According to r²SCAN, an O atom (bonded to 2 In and 2 Zn; 3.12 Å from the defect) at an O vacancy (charge +2; the missing O was bonded to 1 In, 1 Ga and 1 Zn; nearest metals Zn at 2.2 Å, Ga at 3.0 Å, Zn at 3.4 Å, In at 3.4 Å and Zn at 3.4 Å) in low-density amorphous InGaZnO₄ (5.24 g/cm³) (remark: such values missed their lab check; a learned potential made the glass; the structure isn't a minimum in HSE06; includes a lasting rearrangement of the glass) has a quadrupole coupling C_Q of ¹⁷O of -3.40 MHz and a field-gradient asymmetry η of 0.56.